Computed values

tetragonal magnesium lanthanum oxide (MgLa2O4) (No. 139) / SevenNet-l3i5 (machine-learned potential) / volume 13.8 Å³/atom
Sr2NCl (R-3m), +1% biaxial strain in the (0001) plane / CHGNet 0.3.0+D3(BJ) (machine-learned potential) / lowest optical phonon at the zone centre (negative if imaginary) 70.81 cm⁻¹
TiTa2AlC2 (P3m1) / DFT-PBEsol / calculated band gap 0.00 eV
AlPb2NbO6 (Amm2), Amm2 order with 67% unlike pairs / rev-vdW-DF2 (remark: doubtful) / mean electron effective mass 1.41 m_e
tetragonal Pt4AgAuIn2 intermetallic (No. 123) / PET-OMat-S (machine-learned potential) (remark: without LO-TO splitting) / highest zone-center phonon frequency 168 cm-1
rhombohedral Y2CoAgBi2 intermetallic (No. 160), biaxial ε_∥ = -1%, (0001) plane / DFT-PBEsol / strain normal to the (0001) plane 0.829 %
monoclinic indium gallium antimonide (In2GaSb3) (No. 6), -3% uniaxial strain parallel to [001] / PET-OMat-S (machine-learned potential) / volume 33.7 Å³/atom
tetragonal RhAl3 intermetallic (No. 123) / RPBE+SOC / volume 15.6 Å³/atom
trigonal ruthenium molybdenum nitride (RuMoN2) (No. 164) / MACE-MPA-0 (machine-learned potential) / shear modulus (Hill average) 113.6 GPa / Young's modulus (Hill average) 302.5 GPa / elastic constant C11 450.7 GPa / elastic constant C12 256.3 GPa / elastic constant C13 176.4 GPa / elastic constant C33 580.1 GPa
cubic MnPb intermetallic (No. 198) / DFT (LDA) (remark: not the ground state) / net magnetic moment 1.88 μB/atom
rhombohedral Ge2ZrSnO6 (No. 160) / B3LYP / calculated band gap 4.02 eV
MgHgSe2 (P3m1), -0.75% uniaxial strain along [1-100] / DFT-PBEsol / volume 27.5 Å³/atom